Calculated properties

amorphous SiO2 with 4.1 OH/nm², band of the symmetric C-H stretch of CH3 bonded to C (one mode per cell) at the reacting site after the step O-H* + O-Si(nPr)Cl2* → (O)2Si(nPr)Cl* + HCl (earlier: Si(nPr)Cl3 binds at O-H and loses Cl as HCl), 1.5 nm² cell; PBEsol (remark: not checked against measurements; one small patch, and a learned potential made the glass; the product may have lower forms; rough, from few k-points); infrared intensity (per cell, summed over both in-plane directions): 13 km/mol
otherwise H-covered Si(110), band of the bend of SiH bonded to three Si (4 modes per cell) beside the reacting site before the step Ge2H6(g) → GeH3* + GeH3* (at two bonded surface atoms (bare Ge and bare Ge)), 1.3 nm² cell; PBEsol (remark: not checked against measurements); infrared intensity (per cell, field normal to the surface): 1.6 km/mol
amorphous InGaZnO4 with 6.9 OH/nm², band of the Ga-O stretch of OH bonded to Ga (the higher in wavenumber of 2 such; one mode per cell) at the reacting site before the step O-ZrCl3* + H2O → O-ZrCl2(OH)* + HCl (earlier: ZrCl4 binds at O-H and loses Cl as HCl), 1.2 nm² cell; r2SCAN+rVV10 (remark: not checked against measurements; one small patch, and a learned potential made the glass; other bonds also changed, which the equation doesn't show); infrared intensity (per cell, field normal to the surface): 3.0 km/mol